First-principles data

We ran optB88-vdW//rev-vdW-DF2 on MoOCl4* → MoCl4* + O* on Mo(321) (remark: this method puts whole depositions too far uphill) and found that its ΔrE for separately adsorbed species is -0.64 eV. When thermal atomic layer deposition of TiAl on Al-terminated γ-TiAl(110) using Ti(N(CH3)2)4 followed by Al(CH3)2Cl and then H2 (doses: 10 Pa for 2 s then 100 Pa for 10 s then 100 Pa for 10 s, with 5 s purges) is calculated with a mean-field microkinetic model on RPBE//rev-vdW-DF2 (worse than guessing on published processes) (remark: this model missed its lab check; the model has no sink for the precursor's carbon, so any that stays limits growth; saturation is unsure, as dense layers rebuild the surface; no growth of TiAl, with solid TiC favoured; that may be false, as this functional puts deposition too far uphill; not yet steady), the net growth per cycle (GPC) of Al at 200 °C is 0.0076 atoms/nm² and the net growth per cycle (GPC) of Ti at 200 °C is 0.00 atoms/nm². When osmium atom replacing molybdenum in a free-standing 2H-MoTe2 monolayer is calculated with r2SCAN+rVV10 (remark: not checked against measurements), the formation energy for charge state q = 0, with μ_Os from hexagonal close-packed Os and μ_Mo from body-centered cubic Mo is 1.93 eV. When gaseous V(O)H2⁺ (triplet, rearranged, cation of: dihydridooxovanadium) is calculated with ωB97X-D3(BJ), the stockholder (Hirshfeld) charge on V is 1.00 e, the stockholder (Hirshfeld) charge on O is -0.21 e, the Hirshfeld charge on each H atom is 0.11 e, the Hirshfeld spin density on V is 2.14, the Hirshfeld spin density on O is -0.19 and the Hirshfeld atomic spin population of each H is 0.02. When the reaction Ir(CH2CHCH2)2* → Ir(CH2CHCH2)(CH2CCH2)* + H* on Ir(111) is calculated with rev-vdW-DF2 (remark: the barrier may be far too high, as the path may not begin at the reactant's lowest pose), the breaking C-H bond distance at the TS is 1.50 Å, the magnitude of the imaginary vibrational wavenumber at the saddle point, slab kept rigid is 684 cm⁻¹, the net Bader charge on the adsorbate in the activated complex is 0.04 e and the zero-point energy contribution to the forward activation barrier is -0.13 eV. When the etch step (*O)3SiF + CHF3(g) → (*O)2SiF2 + *OCHF2 (CHF3 breaking the Si-O back bond) on (101) surface of α-cristobalite SiO2 with 4.9 fluorine atoms per square nanometer (1.63 nm² surface cell) is calculated with transition-state theory on HSE06-D3(BJ)//r2SCAN+rVV10 with a ωB97M-V cluster correction (remark: r2SCAN+rVV10 missed its lab check on barriers), the base-10 logarithm of the reaction rate in s⁻¹ per unoccupied site, starting from the gaseous reactant at 1 Torr and 25 °C is -44.9, the base-10 logarithm of the reaction rate in s⁻¹ per unoccupied site, starting from the gaseous reactant at 1 Torr and 250 °C is -24.7, the base-10 logarithm of the reaction rate in s⁻¹ per unoccupied site, starting from the gaseous reactant at 1 Torr and 600 °C is -13.8, the log₁₀[k(25 °C)/s⁻¹] for reaction from the adsorbed complex is -37.5 and the log₁₀[k(250 °C)/s⁻¹] for reaction from the adsorbed complex is -16.4. When gaseous CrO2H(OiPr)⁺ (doublet, rearranged, cation of: hydrido(isopropoxo)dioxochromium) is calculated with ωB97X-D3(BJ), the ZPE is 3.149 eV. We ran PBEsol on HSE06 geometries on a germanium vacancy defect in rutile germanium dioxide (P42/mnm) (charge 0, spin 1, about Cs symmetry, nucleus: Ge with 6 O at 1.73 to 2.17 Å, 2.96 Å from the atom with the most spin) (remark: a lower, rearranged state exists; the state is in doubt; the ground state is unsure) and found that its nuclear quadrupole coupling constant CQ of ⁷³Ge is 48.7 MHz and its net unpaired spin inside the atomic Voronoi polyhedron is 0.009 electrons. When initially bare α-Al2O3(0001) with 0.7 × 10¹⁴ O atoms/cm² each replaced by 2 Cl (1.37 nm² surface cell) is calculated with r2SCAN+rVV10, the Bader charge state (average net charge) of newly added Cl attached to 1 Al is -0.85 e and the average Cl–Al distance for added Cl with 1 bonded Al neighbours is 2.102 Å. When H_i in a-In-Ga-Zn-O (In:Ga:Zn = 3:1:1) (q = +1, O–H configuration, O bonds to Zn/In/Zn of 1.99/2.13/2.41 Å, second-shortest H–O distance 1.65 Å) is calculated with DFT-r2SCAN (remark: a learned potential made the glass; this method's wavenumbers just missed their lab check), the ν_O-H (harmonic) is 3040 cm⁻¹, the bond length d(O-H) is 1.000 Å and the Bader charge on H is 0.62 e. We ran dielectric-dependent range-separated hybrid r2SCAN on H interstitial within a freestanding 2H-MoS2 monolayer (remark: the same atoms are lower as another defect; such values missed their lab check) and found that its E(+1/0) - E_VBM is 1.78 eV, its E_CBM - E(+1/0) is 0.98 eV and its Fermi-level position of the +1/0 charge-state transition, with the vacuum level as zero is -4.88 eV. When PtAl (P213) (Al-rich by 0.2 at.%) is calculated with PBEsol + transition-state theory with r2SCAN vibrations (remark: the same calculation in r2SCAN missed its lab check on diffusion in compounds; a lower path may exist), the Ea of the net-transport (non-tracer) diffusivity of Pt at 300 °C is 2.79 eV, the log10 of the mass-transport (non-tracer) diffusion coefficient of Pt in cm²/s at 100 °C is -40.0, the log10 of the mass-transport (non-tracer) diffusion coefficient of Pt in cm²/s at 300 °C is -26.8 and the log10 of the mass-transport (non-tracer) diffusion coefficient of Pt in cm²/s at 400 °C is -23.2. We ran DD-RSH-CAM on a bismuth atom occupying a gallium lattice site in wurtzite gallium nitride (P63mc) (remark: a further charge may be stable) and found that its highest stable charge state is 2 e and its lower end of the stable charge-state range is 0.00 e. When a bilayer of PtSSe (S-Pt-Se from the bottom) on H-MoTe2 midway between AbA BcA and AbA CaB stacking (sites lettered from the bottom, anions in capitals, strained to a common lattice) is calculated with rev-vdW-DF2 (remark: not checked against measurements; sensitive to the choice of valence shells), the energy with respect to AbA BcA stacking is 40.74 meV per unit cell and the vertical distance between the nearest atomic planes of adjacent layers is 3.174 Å. When a germanium atom occupying an aluminum lattice site in zinc blende aluminum antimonide (+1 charge state, 1 × 10²⁰ defects per cm³, excluding phonon scattering by free carriers) is calculated with HSE06 (partly with r2SCAN force constants) + T-matrix and Boltzmann transport (remark: the same calculation in r2SCAN missed its lab check on dopants that give free carriers; the defect's scattering is probably a little low), the lattice thermal conductivity κL at 300 K including only the force-constant perturbation of the defect is 54.3 W m-1 K-1. When an oxygen vacancy defect complexed with a carbon atom occupying an oxygen lattice site in baddeleyite-type hafnium oxide (charge -2, on the O site with 4 Hf at 2.14 to 2.25 Å, atom: C with 4 Hf at 2.08 to 2.15 Å and 1 O at 2.63 Å, part of the defect) is calculated with PBEsol ΔSCF on r2SCAN geometries (remark: such values missed their lab check), the ΔEB(C 1s) relative to C_i (q = +4) is -11.58 eV. We ran DFT-PBEsol on TiO2 with a rutile-type crystal structure ((111) film strained 25% of the way to the lattice of RuO2, space group Imma, the ideal rutile cell's axes a ≤ b) (remark: not checked against measurements) and found that its length of lattice vector a is 4.580 Å, its cell parameter along the b axis is 4.580 Å, its c-axis lattice constant is 2.946 Å, its Vf.u. is 30.89 Å^3 and its largest deviation of α, β or γ from 90° is 0.5 deg. We ran LAK on r2SCAN geometries on an O atom (bonded to 3 In; 3.15 Å from the defect) at interstitial H (charge +1; as a hydroxyl; nearest metals Zn at 2.2 Å, Ga at 2.4 Å, In at 2.5 Å, In at 2.8 Å and In at 2.9 Å) in a-In–Ga–Zn–O with cation ratio In:Ga:Zn = 5:1:3 (remark: such values missed their lab check; a learned potential made the glass) and found that its ¹⁷O quadrupole coupling constant (C_Q) is 4.74 MHz. We ran PBE0-D3(BJ)/SMD//B3LYP-D4 with 12 explicit outer waters on the aqueous equilibrium [Hg(H2O)6]²⁺ + C2H2N3⁻ ⇌ [Hg(C2H3N3)(OH)(H2O)2]⁺ + 3 H2O (ligand, in any protonation state: 1,2,4-triazole) (remark: the same calculation in ωB97M-V/SMD missed its lab check; the method's mean absolute error on like measurements is 2.2 log units) and found that its log stability constant (log₁₀ K) at 25 °C is 14.3. When the reaction SiH2Cl2(g) → SiH2Cl* + Cl* (dissociative adsorption; the two halves go to facing atoms of two dimer rows) at whichever two nearby dimer atoms give the lowest path (bare Ge and bare Ge) on 2×1-reconstructed clean Ge(001) surface at +1.5% biaxial in-plane strain (2.64 nm² surface cell) is calculated with r2SCAN+rVV10 (remark: this method missed its lab check on barriers), the Ea (relative to the adsorbed state) is 0.01 eV, the transition-state energy relative to the separated reactants is -0.54 eV, the barrier for the reverse reaction is 0.66 eV and the overall activation energy, largest rise from any state to a later one is 0.01 eV. We ran r2SCAN+rVV10 on the reaction Si-O + HF → Si-F + H-O of one molecule with one Si-O bond in Al2SiO5 glass (at one 1.57 Å bond between the attacked Si (bonded to 4 O) and the leaving O (bonded to 1 Si and 1 Al, bond angle 121°), selected for its low transition state) (remark: barely checked against measurements; a learned potential made the glass; other bonds change too; probably about 0.2 eV too low, to judge by coupled cluster on molecules; the search is unsure in glasses with a metal; the attacked bond doesn't fully break) and found that its TS energy (relative to the isolated molecule and bare glass) is -0.28 eV and its barrier height from the molecule's lowest-energy configuration adjacent to the bond is 0.10 eV. When a surface Al atom (bonded to 6 Ni and 2 Al, and to O of the adsorbate; 0.2 Å above the adsorbate-free surface's top heavy atom) beside intact adsorbed AlMe2(OiPr) on pristine NiAl(110) (coverage 1.08 × 10¹⁴ cm⁻²) is calculated with PBEsol ΔSCF on r2SCAN+rVV10 geometries (remark: its lab check passed, but had no case like this), the XPS chemical shift of Al 2p3/2 from the substrate component is 0.32 eV. When the [In(C6H4NO2)(H2O)4]²⁺ complex in water (octahedral, singlet, ligand bound by 1 carboxyl O and 1 ring N; ligand, in any protonation state: picolinate) is calculated with B3LYP-D4/C-PCM with no outer waters, the maximum harmonic frequency ω_max is 3797 cm⁻¹. When randomly placed O atoms on C sites in WC (P-6m2) (2.9 per 100 lattice sites, or 6% of the C sites) is calculated with DFT-PBEsol, the shortest O–O distance is 4.05 Å, the minimum O–C nearest-neighbor distance is 2.81 Å, the minimum O–W nearest-neighbor distance is 2.20 Å, the shortest C–C distance is 2.82 Å, the minimum C–W nearest-neighbor distance is 2.15 Å and the shortest W–W distance is 2.79 Å. We ran DFT (LDA) on ZrO2 with the monoclinic P21/c structure, La acceptors on 6.25% of the cation sublattice, O-site vacancies (1.56%) providing charge compensation (coherent with the (001) plane of the polar phase at -1% biaxial strain, in its own most stable orientation, one SQS supercell (Zr30La2O63)) (remark: not checked against measurements) and found that its pseudocubic lattice parameter, shortest axis is 4.991 Å, its intermediate axis length of the pseudocubic unit cell is 5.187 Å and its longest pseudocubic lattice constant is 5.284 Å. We ran rev-vdW-DF2 on MoOI3 adsorbed on Si-terminated Mo3Si(110) (remark: this method missed its lab check on binding energies) and found that its harmonic Gibbs free energy of adsorption at 10 Pa and 200 °C is -2.64 eV, its harmonic Gibbs free energy of adsorption at 10 Pa and 300 °C is -2.33 eV and its harmonic Gibbs free energy of adsorption at 10 Pa and 400 °C is -2.01 eV. We ran DFT-HSE06 on Cr on Ga's site in beta-Ga2O3 (C2/m) (charge 0, spin 3/2, on the Ga site with 6 O at a mean 2.00 Å, about Cs symmetry, nucleus: Ga with 4 O at 1.83 to 1.86 Å, 3.3 Å from the atom with the most spin) (remark: the isotropic part lacks core polarization) and found that its principal value of A(⁶⁹Ga) closest to zero is 8.08 MHz, its ⁶⁹Ga principal hyperfine coupling constant (second largest in magnitude) is 8.09 MHz and its gallium-69 hyperfine parameter along the principal axis of strongest coupling is 10.4 MHz. When the gas-phase ion-pair formation e⁻ + InCl3(NCMe) → InCl2(NCMe)⁺ + Cl⁻ + e⁻ (NCMe: acetonitrile) is calculated with r2SCAN-D4//ωB97X-D3(BJ) (remark: not checked against measurements), the thermodynamic threshold energy at 0 K is 7.08 eV. When bis(ethylcyclopentadienyl)ruthenium adsorbed on a full inhibitor layer of butylphosphonic acid (bound by BuPO3H2 → PC4H10O3* + ½ H2; 5.4 per nm²) on bare Cu(111) surface (1.48 nm² supercell) is calculated with transition-state theory on r2SCAN+rVV10 (remark: not checked against measurements; with estimated vibrations), the lg(k_des/s⁻¹), molecular desorption, T = 150 °C is 12.4. We ran r2SCAN+rVV10 on Ta(NtBu)(NEt2)3 adsorbed on amorphous InGaZnO4 with 6.9 OH per nm² (coverage 0.43 × 10¹⁴ cm⁻², molecular state) (remark: one small patch, and a learned potential made the glass; the surface is metastable, as it has a lower form; a bond of the surface opens) and found that its Bader charge on the adsorbate (net, positive for electron loss) is 0.18 e and its vacuum level shift ΔE_vac due to adsorption is -0.25 eV. We ran transition-state theory on optB88-vdW//r2SCAN+rVV10 on acetone adsorbed on bare W(110) surface (1.13 nm² slab cell, gas phase at 10 Pa) (remark: not checked against measurements; the adsorbed molecule has a nearly broken bond) and found that its log₁₀ of the equilibrium fractional surface coverage of the undissociated molecule at 250 °C, reactions excluded is 0.0. We ran PBE0-D3(BJ)//ωB97X-D3(BJ) on the gas-phase ion-pair formation e⁻ + Mo(NtBu)2Br → Mo(NtBu)Br⁻ + NtBu⁺ (rearranged) + e⁻ (remark: not checked against measurements) and found that its thermodynamic threshold energy at 0 K is 9.17 eV.